B3PW91 gives CuSbTe (space group #15) (on the lattice of AuSbTe) a theoretical band gap of 1.0 eV.